Task: estimate the Boltzmann equation in r2SCAN result for AgCdInPo3 (Cm) (remark: without scattering by electrons; metallic, and in good metals electrons carry most of the heat; the lattice part leaves out scattering by electrons, so may be too high).
Answer: ratio of the best direction's lattice thermal conductivity to the worst's at 300 K by the Boltzmann equation in r2SCAN 1.23, lattice thermal conductivity in its worst direction at 300 K by the Boltzmann equation in r2SCAN 0.70 W/(m K) and mean lattice thermal conductivity in r2SCAN at 300 K 0.77 W/(m K)

Task: estimate the Boltzmann equation in r2SCAN result for Ni$_{3}$In$_{7}$ (Im$\bar{3}$m, #229) (remark: without scattering by electrons; metallic, and in good metals electrons carry most of the heat; the lattice part leaves out scattering by electrons, so may be too high).
Answer: ratio of the best direction's lattice thermal conductivity to the worst's at 300 K by the Boltzmann equation in r2SCAN 1.00, lattice thermal conductivity in its worst direction at 300 K by the Boltzmann equation in r2SCAN 1.75 W/(m K) and mean lattice thermal conductivity in r2SCAN at 300 K 1.8 W/(m K)

Q: What does Boltzmann equation in r2SCAN+rVV10 give for CaMg$_{2}$As$_{2}$ (P$\bar{3}$m1, #164)?
A: The ratio of the best direction's lattice thermal conductivity to the worst's at 300 K by the Boltzmann equation in r2SCAN is 1.21, the lattice thermal conductivity in its worst direction at 300 K by the Boltzmann equation in r2SCAN is 6.42 W/(m K), the mean width of the phonons, as a share of their frequency, in r2SCAN with dispersion forces at 300 K is 1.0 % and the mean lattice thermal conductivity at 300 K by the Boltzmann equation in r2SCAN is 7.30 W/(m K).

Q: What does Boltzmann equation in r2SCAN give for BaIrO$_{4}$ (P$\bar{1}$, #2) (remark: without scattering by spins)?
A: The ratio of the best direction's lattice thermal conductivity to the worst's at 300 K by the Boltzmann equation in r2SCAN is 3.63, the lattice thermal conductivity in its worst direction at 300 K by the Boltzmann equation in r2SCAN is 1.12 W/(m K) and the mean lattice thermal conductivity in r2SCAN at 300 K is 2.17 W/(m K).